{"formula": "monoclinic HfO2", "sg": "P2_1/c, monoclinic", "case": "sulfur replacing oxygen (SO), O site with 3 Hf ligands, mean bond length 2.08 Å, net spin moment 0 μB when the charge is +6 and 1 μB when it is +5, metastable geometry at charge +6", "xc": "DFT (r2SCAN)", "remark": "it has rearranged away from the named sites; the same atoms are lower as another defect; one charge is never the lowest (negative U); an unsure charge correction; one vibration describes it poorly; such values missed their lab check", "effective phonon energy at charge +6, +6/+5 configuration coordinate [meV]": 35, "S (q = +5, from the q = +6 geometry)": 73, "effective phonon energy at charge +5, +6/+5 configuration coordinate [meV]": 35}
{"formula": "(Y, Al) co-substituted perovskite CaTiO3 (2 Y on Ca sites and 2 Al on Ti sites per 8 formula units)", "case": "one SQS supercell relaxed to zero stress, P1 symmetry, pseudocubic a ≤ b ≤ c", "xc": "r2SCAN+rVV10", "remark": "not checked against measurements; the perovskite cell's tilts and polarity may come from its cation order; the cell is polar, so this may be a frozen ferroelectric's response; includes local shifts around the defects", "formal-charge ionic polarization [μC/cm2]": 8.7}
{"formula": "reaction MoO2Cl2(g) + H2(g) → Mo(s) + O2(g) + 2 HCl(g)", "xc": "optB88-vdW//rev-vdW-DF2", "remark": "this method missed its lab check, putting depositions too far uphill", "electronic energy change of the reaction, ΔE [eV]": 5.61, "ΔG at 200 °C with each gas at 1 bar [eV]": 4.96, "ΔG at 300 °C with each gas at 1 bar [eV]": 4.82, "ΔG at 400 °C with each gas at 1 bar [eV]": 4.69}
{"formula": "reaction Ti(C6H6)2* → Ti(cyclo[CCHCHCHCHCH])(C6H6)* + H* on Al-terminated Al3Ti(110)", "xc": "RPBE//rev-vdW-DF2", "remark": "the barrier may be too low, as DFT didn't follow the whole path; the reactant is unbound in this method, so this means little", "activation energy from the adsorbed reactant [eV]": 0.81}
{"formula": "a-InGaZnO4", "case": "Ga atom (bonded to 5 O; 3.18 Å from the defect) at interstitial H (charge -1; as H on metal; nearest metals Ga at 1.6 Å, In at 2.5 Å, In at 2.8 Å, In at 3.1 Å and Ga at 3.2 Å)", "xc": "DFT (r2SCAN)", "remark": "such values missed their lab check; a learned potential made the glass; usually not the lowest form at this charge", "⁷¹Ga quadrupole coupling constant (C_Q) [MHz]": -6.2, "quadrupolar asymmetry parameter ηQ": 0.78}
{"formula": "a-Al2O3 (7.2 OH/nm²)", "case": "trimethylgallium adsorbed on a full inhibitor layer of aniline (bound by aniline + OH* → C6H6N* + H2O; 4.5 per nm²), less one molecule per cell,, 1.11 nm² periodic slab, gas held at 10 Pa", "xc": "transition-state theory on r2SCAN+rVV10", "remark": "not checked against measurements; one patch of a glass that a learned potential made; the slab has a lower form; with estimated vibrations", "log₁₀ of the equilibrium fractional surface coverage of the undissociated molecule at 250 °C, reactions excluded": -3.8}
{"formula": "SiH2(NEt2)2 adsorbed on TiN(111), with a full layer of NH in the places of the next N", "case": "undissociated, 0.68 molecules/nm²", "xc": "r2SCAN+rVV10", "remark": "not checked against measurements; an idealized termination", "adsorption energy, defined as E(adsorbate/surface) − E(surface) − E(free adsorbate) [eV]": -0.78}
{"formula": "NiSi", "sg": "Pnma", "case": "free-standing 0.67 nm thick (010) film, 4 atomic layers, with 3.5 H atoms/nm² adsorbed in an ordered layer on the top face", "xc": "DFT (r2SCAN)", "remark": "this method missed its lab check on elements' work functions", "WF (avg. of top and bottom faces) [eV]": 4.80}
{"formula": "β-Si3N4(0001) with 6.0 OH and 6.0 NH per nm²", "case": "reaction Mo(CO)6 → Mo(CO)5* + CO, 1.50 nm² cell", "xc": "ωB97M-V//r2SCAN+rVV10", "remark": "not checked against measurements; the slab has a lower form", "E(adsorbed products) − E(separated reactants) [eV]": 0.26, "reaction energy including product desorption, relative to the separated reactants [eV]": 0.41, "byproduct desorption energy, E_des [eV]": 0.15}
{"formula": "gas-phase dissociation SiMe2(SH) → SiMe(SH) + CH3", "xc": "ωB97M-V//ωB97X-D3(BJ)", "remark": "not checked against measurements", "D_0 [eV]": 2.11}
{"formula": "O-deficient site (V_O) with 2 F added, close to the a-Al2O3/a-InGaZnO4 interface", "case": "a-Al2O3 side of interface 2, d = 2.0 Å", "xc": "HISS", "remark": "one site in one model; not checked against measurements", "binding energy of 2 F relative to free atoms (positive = bound), in charge state 0 before and after [eV]": 11.73}
{"formula": "clean (111) surface of copper", "case": "MoO2Cl2 adsorbed on a full inhibitor layer of ethanol (bound by EtOH → C2H5O* + ½ H2; 4.7 per nm²), 1.48 nm² of surface per supercell", "xc": "rev-vdW-DF2//r2SCAN+rVV10", "remark": "not checked against measurements; the inhibitors move aside, over an unknown barrier", "molecular adsorption energy (negative if bound) [eV]": -1.38}
{"formula": "interstitial Sb atom in organosilicate glass (SiCOH) with CH3:Si = 1:1", "case": "total cell charge -1, mean over cells of the lowest-energy site", "xc": "DFT (r2SCAN)", "remark": "this method missed its lab check; the glass is a bond-switching model", "distance from Sb to its nearest neighbor [Å]": 2.22}
{"formula": "α-quartz SiO2", "sg": "P3221", "case": "C on Si's site, charge +1, spin 1/2, about C1 symmetry, nucleus: Si with 4 O at 1.60 to 1.66 Å, 1.66 Å from the atom with the most spin", "xc": "DD-PBE0 on HSE06 geometries", "remark": "the isotropic part lacks core polarization", "isotropic HFCC of ²⁹Si [MHz]": 40.6, "anisotropic part b of the silicon-29 hyperfine interaction (where A∥ = a + 2b) [MHz]": -0.76}
{"formula": "gaseous CuO", "case": "name: copper monoxide", "xc": "B2GP-PLYP-D3(BJ)//ωB97X-D3(BJ)", "remark": "not checked against measurements", "ionization energy without geometry relaxation [eV]": 9.37, "adiabatic electron affinity (AEA) [eV]": 1.99, "VDE of the anion [eV]": 2.00}
{"formula": "cubic GaP", "sg": "F-43m, cubic", "case": "Mg_Ga at the ISF on the (111) plane, in the q = -1 charge state", "xc": "r2SCAN (VASP)", "Q_Bader(Mg), site nearest the fault plane [e]": 1.6, "minimum Mg–P separation for the site nearest the fault plane [Å]": 2.469, "off-center displacement of Mg at the site closest to the fault plane [Å]": 0.01, "Q_Bader(Mg), far from the fault [e]": 1.6, "d_min(Mg–P) far from the fault [Å]": 2.461, "distance of the Mg atom from its ideal site in the bulk-like region far from the fault [Å]": 0.01}
{"formula": "(O2)_i in amorphous In–Ga–Zn–O (In:Ga:Zn = 2:1:1)", "case": "adjacent to a void, where the charge 0 state is a triplet O2 molecule with no metal bound to either O, Fermi energy at the conduction band edge, relative to gaseous O2", "xc": "hybrid DFT (HSE06)", "remark": "a learned potential made the glass; not checked against measurements, and a related check on crystals missed; without dispersion; one site in one model", "defect formation energy E^f[X^q] for q = 0 [eV]": 0.11, "defect formation energy E^f[X^q] for q = -1 [eV]": -0.06, "defect formation energy E^f[X^q] for q = -2 [eV]": 0.22}
{"formula": "the gas-phase dissociative ionization e⁻ + StBu → (CH3)2CS + CH3⁺ + 2 e⁻", "case": "parent molecule: tert-butanethiyl radical", "xc": "PBE0-D3(BJ)//ωB97X-D3(BJ)", "remark": "not checked against measurements", "thermodynamic threshold energy at 0 K [eV]": 11.40}
{"formula": "CO adsorbed on Ru/Si-terminated CsCl-type RuSi(110)", "xc": "RPBE//rev-vdW-DF2", "remark": "the same calculation in rev-vdW-DF2 missed its lab check", "energy of adsorption (negative = exothermic) [eV]": -1.40, "ΔEf (vs. CH4(g), H2O(g), H2(g)) [eV]": 1.32}
{"formula": "metathesis reaction IrCl(CO)3 + AlH3 → IrH(CO)3 + AlH2Cl in the gas phase", "xc": "collision theory for hard spheres 5 Å across", "remark": "not checked against measurements; no saddle was found, and the real rate may be far lower; one step's saddle wasn't found in DFT; the pair may be trapped as a complex", "log10 of the upper-bound bimolecular rate constant in cm³/(molecule·s) at 100 °C (high-pressure limit)": -9.4, "log10 of the upper-bound bimolecular rate constant in cm³/(molecule·s) at 200 °C (high-pressure limit)": -9.3, "log10 of the upper-bound bimolecular rate constant in cm³/(molecule·s) at 300 °C (high-pressure limit)": -9.3, "log10 of the upper-bound bimolecular rate constant in cm³/(molecule·s) at 400 °C (high-pressure limit)": -9.2}
{"formula": "wurtzite AlN with 8.33% B on the cation sublattice", "case": "(0001) film, εxx = εyy = +1%, single SQS cell (Al44B4N48), single ferroelectric domain", "xc": "DFT (r2SCAN)", "remark": "the same calculation in r2SCAN+rVV10 missed its lab check", "effective piezoelectric coefficient d33,f of a clamped film along the film normal [pm/V]": 4.28}
{"formula": "WCl5 + SiCl4 abstraction channel of the gas-phase WCl6 + SiCl3 reaction", "xc": "CCSD(T)//ωB97X-D3(BJ)", "remark": "the same calculation in ωB97M-V missed its lab check on transition metals' reaction enthalpies; strong spin-orbit coupling is left out", "enthalpy change from reactants to products at 298 K [kJ/mol]": -247.2}
{"formula": "(100)-(2×1) Si0.5Ge0.5 with one F on each dimer atom", "case": "etch step (*Si)2GeF2 + HF(g) → (*Si)GeF3 + *SiH (HF breaking the Ge-Si back bond; once the site has reacted with 1 F2), initial first coordination shell of one Ge: F at 1.72, 1.77 Å and Si at 2.39, 2.40 Å, in-plane cell area 1.22 nm²", "xc": "transition-state theory on HSE06-D3(BJ)//r2SCAN+rVV10", "remark": "r2SCAN+rVV10 missed its lab check on barriers; one random arrangement of the alloy", "common logarithm of the reaction frequency per free site in s⁻¹ at 25 °C, gas supplied at 1 Torr": -23.4, "common logarithm of the reaction frequency per free site in s⁻¹ at 250 °C, gas supplied at 1 Torr": -12.1, "common logarithm of the reaction frequency per free site in s⁻¹ at 600 °C, gas supplied at 1 Torr": -6.0, "lg(k/s⁻¹) at 25 °C, reactant already adsorbed": -19.8, "lg(k/s⁻¹) at 250 °C, reactant already adsorbed": -5.9, "lg(k/s⁻¹) at 600 °C, reactant already adsorbed": 1.6}
{"formula": "elementary step SiBr3I* → SiBr3* + I* on the Si-terminated (210) surface of TiSi (cell with b < c < a)", "xc": "RPBE//rev-vdW-DF2", "remark": "not checked against measurements", "surface reaction energy ΔE, each adsorbate in its own cell [eV]": -1.36}